DFT results

The reaction Si-OH + CH3OH → Si-OCH3 + H2O of one molecule with one Si-OH bond in a-SiO₂ (1 OH per 6 Si, Si₃₆O₇₅H₆ supercell) (lowest found in a search over such bonds) was studied in PBE0-D3(BJ) on r2SCAN+rVV10 geometries (remark: the same calculation in r2SCAN+rVV10 missed its lab check on reaction energies; the glass is a bond-switching model), where its E(reacted glass) + E(gas-phase by-product) − E(pristine glass) − E(gas-phase reactant) equals -0.17 eV.
Within optB88-vdW//rev-vdW-DF2, AlH(CH₃)₂(ads) → Al(CH₃)₂(ads) + H(ads) on Al/Cu-terminated η2-CuAl(001) in the b < c < a axis setting (remark: this method puts whole depositions too far uphill) is found to have a Δ_rE for separately adsorbed species of 0.20 eV.
Within r2SCAN+rVV10//rev-vdW-DF2, ligand loss from adsorbed Al(CH₃CH(CH₂)CH₃) yielding one Al adatom and adsorbed CH₃CH(CH₂)CH₃ on Al-terminated Ni₂Al₃(101̄1) (remark: this method puts whole depositions too far uphill) is found to have a Δ_rE for separately adsorbed species of -0.20 eV.
the reaction Ru(cyclo[CCHCHCHCH])* → Ru* + cyclo[CCHCHCHCH]* on Ru/Si-terminated CsCl-type RuSi(110) precovered with 14.4 Si per nm² (0.97 nm² cell) was studied in rev-vdW-DF2 (remark: this method puts whole depositions too far uphill; the surface itself rearranges; the layer rearranges into a higher form than its reference, and a lower one may exist; an adsorbed state may be short-lived), where its Δ_rE for separately adsorbed species equals 0.11 eV.
Within RPBE//r2SCAN+rVV10, the etch step (*O)2SiF2 + HCl(g) + NH3(g) → (*O)SiClF2 + *OH + NH3(g) (HCl breaking the Si-O back bond, with NH3 as the proton's relay; once the site has reacted with 1 HF) on amorphous SiO₂ surface with a coverage of 4.1 OH/nm² (at the Si that starts bonded to F at 1.57, F at 1.58, O at 1.60 and O at 1.61 Å, whose 1.61 Å bond breaks, 1.45 nm² cell) (remark: not checked against measurements; one patch of a glass that a learned potential made; one site of one small amorphous model; the surface is metastable, as it has a lower form) is found to have a reaction energy from separated reactants to separated products of 0.05 eV.
Within PBE0-D3(BJ) on r2SCAN+rVV10 geometries, the reaction C=C + HBr → C(Br)-CH of one molecule with one C=C bond in hydrogenated amorphous carbon (a-C:H, 36 at.% H, C₉₆H₅₄ cell) (at one 1.35 Å bond picked for a low transition state, with the attacked C bonded to 1 H and 2 C, and the double bond's other C to 1 H and 2 C at angles of 118° and 125° to the bond) (remark: the same calculation in r2SCAN+rVV10 missed its lab check on reaction energies; the glass is a bond-switching model) is found to have an E(product) − E(empty glass) − E(free molecule) of -0.36 eV.
the reaction SiCH3* + H* → CH4* + Si* on Co/Si-terminated CoSi2(110) was studied in RPBE//rev-vdW-DF2 (remark: not checked against measurements), where its Δ_rE for separately adsorbed species equals 0.43 eV.
Within RPBE//rev-vdW-DF2, the reaction N2H4* → 2 NH2* on Ru(0001) precovered with 1.3 dmpd per nm² (1.59 nm² cell, dmpd: 2,4-dimethylpentadienyl) (remark: not checked against measurements) is found to have a Δ_rE for separately adsorbed species of -1.70 eV.
Within RPBE//rev-vdW-DF2, the reaction cyclo[CH2CH2CH2CHCH2CH2CHCH]* → cod* + H* on Al/Cu-terminated θ-CuAl2(101) (cod: 1,5-cyclooctadiene) (remark: not checked against measurements) is found to have a Δ_rE for separately adsorbed species of 0.56 eV.
Within RPBE//rev-vdW-DF2, the reaction CH₂CCH(CH₂)O* + O* → CH₂CH(O)CCH* + OH* on the Ir(100) surface (remark: not checked against measurements) is found to have a Δ_rE for separately adsorbed species of -0.25 eV.
the reaction Al(dmap)Cl* → Al(dmap)* + Cl* on Al-terminated NiAl(100) (dmap: 1-dimethylamino-2-propoxide) was studied in rev-vdW-DF2 (remark: this method puts whole depositions too far uphill), where its Δ_rE for separately adsorbed species equals -0.16 eV.
the bond-breaking step CH₃CH₂I* → CH₃CHI* + H* on fluorine-precovered rhodium (111), 9.9 F nm⁻² (1.01 nm² cell) was studied in optB88-vdW//rev-vdW-DF2 (remark: not checked against measurements; an adsorbed state may be short-lived), where its Δ_rE for separately adsorbed species equals 0.36 eV.
Within r2SCAN+rVV10, the etch step (*Ge)2GeBr2 + H2O(g) → (*Ge)GeBr2(OH) + *GeH (H2O breaking the Ge-Ge back bond; once the site has reacted with 1 Br2) on Ge(100)-(2×1), with one Br on each dimer atom (1.28 nm² cell) (remark: not checked against measurements; includes the strain of a crowded layer; one ligand starts as a bridge to another atom; other bonds change too) is found to have an E(product) − E(separated reactants) of -0.50 eV.
the reaction Ru(acac)* → Ru(CH3C(O)CHC(CH2)O)* + H* on Al/Ru-terminated RuAl(110) (acac: acetylacetonate) was studied in r2SCAN+rVV10//rev-vdW-DF2 (remark: this method puts whole depositions too far uphill; the slab's lower magnetic state isn't used), where its Δ_rE for separately adsorbed species equals -0.69 eV.
Within RPBE//r2SCAN+rVV10, the reaction N-Si(NCO)3* + NH3 → N-Si(NCO)2(NH2)* + HNCO (co-reactant's ligand exchange; following N-H* + Si(NCO)4 → N-Si(NCO)3* + HNCO; the grafted Si is bonded to one NH of the surface) on β-Si₃N₄(0001) functionalized with 6.0 NH₂ and 6.0 NH per square nanometer (1.50 nm² cell) (remark: not checked against measurements; other bonds change too) is found to have a reaction energy from separated reactants to separated products of 0.21 eV.
Within r2SCAN on r2SCAN+rVV10 geometries, the reaction Sn-O + HF → Sn-F + H-O of one molecule with one Sn-O bond in amorphous-phase ZnSnO₃ (mean over 3 typical bonds) (remark: the same calculation in r2SCAN+rVV10 missed its lab check on reaction energies; a learned potential made the glass; the search is unsure in glasses with a metal; many such bonds gave no path; at some sites the attacked bond doesn't fully break; at some sites it includes a lasting rearrangement of the glass) is found to have an E(product) − E(empty glass) − E(free molecule) of -0.21 eV.